DFT results

FeRh2Te4 [P-1]
functional: r2SCAN
total magnetic moment per atom: 0.00 μ_B/atom

Gd2MoO2 [I4/mmm], uniaxial strain ε = -1% along [001]
functional: PBEsol
total magnetic moment per atom: 3.57 μ_B/atom

CuZnS2O8 [C2/m], +2.25% biaxial strain in the (001) plane
functional: PBEsol
total magnetic moment per atom: 0.08 μ_B/atom

CuWO3F2 [P2_1/m]
functional: PBEsol
total magnetic moment per atom: 0.14 μ_B/atom

EuMg5Ga2 [Immm]
functional: PBEsol+SOC
total magnetic moment per atom: 0.86 μ_B/atom

Co2Cu5Ni5 [C2/m], under biaxial strain of +1.5% in the (001) plane, other dimensions fixed
functional: PBEsol
total magnetic moment per atom: 0.46 μ_B/atom

BaFeIrO6 [P312], at 1.5 GPa
functional: vdW-DF-cx
remark: doubtful
total magnetic moment per atom: 0.11 μ_B/atom

V3Se2Te4 [P3m1], spin-polarized, FM
functional: LDA
total magnetic moment per atom: 0.26 μ_B/atom

EuNiGa6 [P4/mmm]
functional: HSE06
total magnetic moment per atom: 0.88 μ_B/atom

MnFe5PtCo [Amm2]
functional: r2SCAN
total magnetic moment per atom: 2.41 μ_B/atom

CuTa2O6 (copper(II) tantalate) [P-42_1m]
functional: WC
total magnetic moment per atom: 0.11 μ_B/atom

Fe10Si [C2/m], spin-polarized, FM
functional: mBEEF
total magnetic moment per atom: 2.16 μ_B/atom

TbPdAl5 [P4/mmm]
functional: HSE06
total magnetic moment per atom: 0.86 μ_B/atom

TiCr2S6 [C2/m], -0.75% uniaxial strain along [010]
functional: r2SCAN+rVV10
total magnetic moment per atom: 0.49 μ_B/atom

FeZn2 [I4/mmm], ↑↑ spin arrangement
functional: r2SCAN
total magnetic moment per atom: 0.87 μ_B/atom

MnIr3O8 [R-3m]
functional: r2SCAN+rVV10
remark: doubtful
total magnetic moment per atom: 0.00 μ_B/atom